Calculations on a freestanding (101)-oriented tetragonal HfO₂ (P42/nmc) thin film with a thickness of 6 cation layers (indexed on a 3.6 × 3.6 × 5.2 Å cell, with 2 H2O taken up on each face, doped with 2 Al for Hf and 1 O vacancy per 45 Å² cell, dopants in the outermost cation layer at the face with the lower vacuum level before doping) with PBEsol on r²SCAN+rVV10 geometries (remark: not checked against measurements; includes the doped film's leaving its phase) yield a solution energy E_sol with respect to α-alumina and monoclinic HfO₂ of 0.107 eV per Al.

With r²SCAN on r²SCAN+rVV10 geometries, we obtain for a free-standing (001) slab of monoclinic (P21/c) ZrO₂ with 6 cation layers (2×1 surface cell, unpassivated surfaces, 1 Al_Zr and 1 F_O co-doping per 54 Å² supercell, dopants in the next-to-outermost cation layer) (remark: not checked against measurements) a ΔE_sol per Al dopant, α-Al2O3 + HF → m-ZrO₂ + H₂O of -0.424 eV per Al and a change in vacuum-level offset upon doping (face nearer the dopants minus far face) of -0.04 eV.